Simulation summary

Q: What does r2SCAN with HSE06 band edges give for Al at the Sn position (Al_Sn) in Ba₂TiSnO₆ (barium titanium tin oxide) (#225) (in the growth that favours it most) (remark: further charges may be stable)?
A: The defect formation energy at mid-gap is 0.45 eV.

Q: What does r2SCAN with HSE06 band edges give for Ca on Ba's site in Ba3Ca2Si2N6 (C2/c) (site 4e at 0 0.1 0.25, in the growth that favours it most)?
A: The defect formation energy at mid-gap is 0.32 eV.

Q: What does r2SCAN with HSE06 band edges give for a Ba interstitial (Baᵢ) in BaHfF₆ (barium hafnium fluoride) (#67) (in the growth that favours it most) (remark: further charges may be stable)?
A: The defect formation energy at mid-gap is 0.40 eV.

Task: estimate the r2SCAN+rVV10 with HSE06 band edges result for a Hg interstitial (Hgᵢ) in MgHg₃Te₄ (magnesium mercury telluride) (#215) (in the growth that favours it most) (remark: further charges may be stable).
Answer: defect formation energy at mid-gap 0.47 eV

Task: estimate the r2SCAN with HSE06 band edges result for Pr on Cd's site in MgCdO2 (Cm) (site 2a at 0.51 0 0.51, in the growth that favours it most) (remark: further charges may be stable).
Answer: defect formation energy at mid-gap -0.43 eV

Task: estimate the r2SCAN+rVV10 with HSE06 band edges result for Cl at the O position (Cl_O) in TaOI₂ (#12) (in equilibrium with the phases into which the crystal would decompose) (remark: further charges may be stable).
Answer: defect formation energy at mid-gap 1.68 eV

Q: What does r2SCAN with HSE06 band edges give for Li on Mg's site in post-perovskite MgGeO3 (Cmcm) (in the growth that favours it most) (remark: further charges may be stable)?
A: The defect formation energy at mid-gap is -0.07 eV.

Task: estimate the r2SCAN with HSE06 band edges result for Mn at the Cu position (Mn_Cu) in cuprite Cu₂O (in the growth that favours it most) (remark: further charges may be stable).
Answer: defect formation energy at mid-gap 2.27 eV

Q: What does r2SCAN with HSE06 band edges give for F at the O position (F_O) in Ba₂Nb₂O₇ (barium niobium oxide) (#36) (site 4a at 0 0.3 0.21, in the growth that favours it most) (remark: further charges may be stable)?
A: The defect formation energy at mid-gap is -0.92 eV.

Q: What does r2SCAN with HSE06 band edges give for Cl at the O position (Cl_O) in fergusonite LuNbO₄ (site 8f at 0.17 0.29 0.66, in the growth that favours it most) (remark: further charges may be stable)?
A: The defect formation energy at mid-gap is 1.18 eV.

Task: estimate the r2SCAN with HSE06 band edges result for Mo at the vanadium position (Mo_V) in Sr₂V₂O₇ (strontium vanadium oxide) (#12) (in the growth that favours it most).
Answer: defect formation energy at mid-gap 0.63 eV

Q: What does r2SCAN with HSE06 band edges give for Mn at the Ga position (Mn_Ga) in Sr₃GaN₃ (strontium gallium nitride) (#176) (in the growth that favours it most) (remark: further charges may be stable; Its formation energy is below zero at every Fermi level, so either the crystal takes up this defect in bulk, or a competing phase that would limit it isn't listed)?
A: The defect formation energy at mid-gap is -0.97 eV.

Task: estimate the r2SCAN with HSE06 band edges result for Hf at the Zr position (Hf_Zr) in polar orthorhombic ZrO₂ (in the growth that favours it most) (remark: further charges may be stable).
Answer: defect formation energy at mid-gap 0.07 eV

Q: What does r2SCAN with HSE06 band edges give for Cu at an interstitial site (Cuᵢ) in Au₂(Se₂O₅)(SeO₃)₂ (#15) (in equilibrium with the phases into which the crystal would decompose) (remark: further charges may be stable)?
A: The defect formation energy at mid-gap is 1.52 eV.

Task: estimate the r2SCAN with HSE06 band edges result for C on Bi's site in Y3BiO3 (C2/m) (in the growth that favours it most) (remark: further charges may be stable).
Answer: defect formation energy at mid-gap 0.02 eV

Task: estimate the r2SCAN+rVV10 with HSE06 band edges result for Gd on Cd's site in CdIn4As4S (R3m) (in the growth that favours it most).
Answer: defect formation energy at mid-gap 1.12 eV

Task: estimate the r2SCAN with HSE06 band edges result for a Cd interstitial (Cdᵢ) in HgCdO₂ (mercury cadmium oxide) (#166) (in equilibrium with the phases into which the crystal would decompose) (remark: further charges may be stable).
Answer: defect formation energy at mid-gap 2.52 eV

Task: estimate the r2SCAN+rVV10 with HSE06 band edges result for S at the O position (S_O) in C₁₀H₆N₂O₄ (#2) (site 2i at 0.29 0.43 0.92, in equilibrium with the phases into which the crystal would decompose).
Answer: defect formation energy at mid-gap -0.09 eV

Q: What does r2SCAN with HSE06 band edges give for Al at the Ge position (Al_Ge) in α-quartz GeO₂ (in the growth that favours it most)?
A: The defect formation energy at mid-gap is 1.69 eV.

Q: What does r2SCAN with HSE06 band edges give for W on Nb's site in ilmenite-type LiNbO3 (R-3) (in the growth that favours it most) (remark: further charges may be stable)?
A: The defect formation energy at mid-gap is -0.88 eV.

Task: estimate the r2SCAN with HSE06 band edges result for a Ba interstitial (Baᵢ) in BaTi₄O₉ (barium titanium oxide) (#59) (in the growth that favours it most) (remark: further charges may be stable).
Answer: defect formation energy at mid-gap 0.52 eV

Task: estimate the r2SCAN with HSE06 band edges result for Al at the Hf position (Al_Hf) in Ruddlesden-Popper Sr₂HfO₄ (in the growth that favours it most) (remark: further charges may be stable; The perfect crystal gains by a distortion that a defect or a carrier set off in another calculation, so it is probably unstable at 0 K, and these numbers are for the undistorted form).
Answer: defect formation energy at mid-gap -0.68 eV

Q: What does r2SCAN with HSE06 band edges give for an O interstitial (Oᵢ) in Zn₃(AsO₄)₂ (#14) (in the growth that favours it most)?
A: The defect formation energy at mid-gap is 2.79 eV.

Q: What does r2SCAN with HSE06 band edges give for Ba on Sc's site in Ba2Sc2(B2O5)(BO3)2 (C2/c) (site 4a at 0 0 0, in the growth that favours it most) (remark: further charges may be stable)?
A: The defect formation energy at mid-gap is 1.12 eV.